Computed values

Task: estimate the HSE06 hybrid DFT result for CuFeSb (11-20) (R3m) (6.1 Å thick).
Answer: calculated band gap 0.00 eV

Task: estimate the DFT (PBEsol) result for Y<sub>6</sub>In<sub>2</sub>C (111) (Fm-3m) (5.6 Å thick).
Answer: surface energy 1.09 J/m²

Task: estimate the HISS result for TaPd3 (Pmmn).
Answer: calculated band gap 0.00 eV

Q: What does r2SCAN meta-GGA give for Cs<sub>2</sub>CdGeTe<sub>4</sub> (100) (I-42m) (18.0 Å thick)?
A: The surface energy is 0.19 J/m².

Q: What does PET-MAD-S 1.6 (machine-learned potential) give for In<sub>4</sub>GaAs<sub>5</sub> (I4/m)?
A: The formation energy is -0.11 eV per atom.

Q: What does vdW-DF2 give for Pb<sub>Pt</sub> in RuPtNiAl<sub>3</sub> (P4mm) (substituted fraction x = 1/4)?
A: The density of states within about 0.4 eV of the Fermi level is 0.367 states/eV per atom.

Q: What does DFT-LDA give for PtTeSe<sub>4</sub> (P-1)?
A: The density of states within about 0.4 eV of the Fermi level is 0.410 states/eV per atom.

Task: estimate the MACE-MPA-0 (machine-learned potential) result for KGdS<sub>2</sub> (11-20) (R-3m) (4.0 Å thick).
Answer: surface energy 0.56 J/m²

Task: estimate the r2SCAN+SOC result for neutral H<sub>i</sub> in Sr<sub>2</sub>NiAuN (P4/mmm) (30-atom supercell, elemental reference states).
Answer: formation energy 0.01 eV

Task: estimate the r2SCAN meta-GGA result for the (10-10) surface of TiNi2 (P63/mmc) (4.1 Å film).
Answer: mean distance to the nearest neighbour 2.377 Å, distance between the film's outermost nuclei 2.859 Å and shortest distance between two atoms 2.263 Å

Task: estimate the HSE06 hybrid DFT result for a neutral Sb vacancy in InSbTe2 (P4/mmm) (32-atom cell).
Answer: calculated gap between filled and empty levels 0.000 eV

Task: estimate the r2SCAN meta-GGA result for Ti<sub>5</sub>Se<sub>4</sub> (001) (I4/m) (6.9 Å thick).
Answer: work function 3.79 eV

Q: What does HSE06 hybrid DFT give for neutral Cd<sub>i</sub> in CdSnS<sub>2</sub> (P4/mmm) (32-atom supercell, elemental reference states) (remark: doubtful: it includes the strain energy of another functional's geometry)?
A: The formation energy is 2.36 eV.

Task: estimate the MACE-MPA-0 (machine-learned potential) result for YMnFeGe<sub>2</sub> (100) (I-4m2) (5.8 Å thick).
Answer: surface energy 1.54 J/m²

Task: estimate the r2SCAN meta-GGA result for Sc<sub>2</sub>SiGeO<sub>7</sub> (Imma).
Answer: hole mass (harmonic mean over directions) 1.619 m_e

Q: What does GAM give for HfNbAg (P4/nmm)?
A: The density of states within about 0.2 eV of the Fermi level is 0.869 states/eV per atom, the shear modulus (Hill average) is 56.21 GPa, the Young's modulus (Hill average) is 145.6 GPa, the elastic constant C11 is 175.6 GPa, the elastic constant C12 is 91.39 GPa and the elastic constant C13 is 97.74 GPa.